DFT results

crystal  case  theory  shortest Ar–Mo interatomic distance involving the solute [Å]  net Bader charge of the Ar solute [e]  Ar solute Voronoi volume [Å3]
Ar-doped Σ5 (310)[001] symmetric tilt grain boundary of bcc Mo  most stable site, solute coverage of 1 atom per 0.78 nm²  r2SCAN  2.63  -0.25  18.7